Calculated properties

bare W(110), reaction Mo(CO)6 → Mo(CO)5* + CO* at a full inhibitor layer of 2,2,6,6-tetramethyl-3,5-heptanedione (enol) (bound by Hthd → C11H19O2* + ½ H2; 1.3 per nm²), 1.48 nm² cell; rev-vdW-DF2//r²SCAN+rVV10 (remark: not checked against measurements); reaction energy (from the separated reactants to the adsorbed products) -3.11 eV
a Ga vacancy with added 3 H near the interface of amorphous SiO2 on amorphous InGaZnO4 (model 2), 2.4 Å into the amorphous InGaZnO4 from interface 1; r2SCAN meta-GGA (remark: one site in one model; includes a wider rearrangement of the stack; not checked against measurements); binding energy (positive if bound) relative to 3 free H atoms (charge +1 before and after) 11.56 eV; binding energy (positive if bound) relative to 3 free H atoms (Fermi level at mid-gap of amorphous InGaZnO4) 13.07 eV